Calculated properties

Q: What does DFT (PBE) give for lanthanum indium nitride (LaIn$_2$N$_3$) [P-3m1]?
A: The B$_0$ is 136 GPa.

Q: What does PBE+D3(BJ) give for P-gold monobromide (under biaxial strain of +0.8% in the (001) plane)?
A: The E$_{strain}$ is 0.252 meV/atom and the mean in-plane stress (negative in compression) is 0.200 GPa.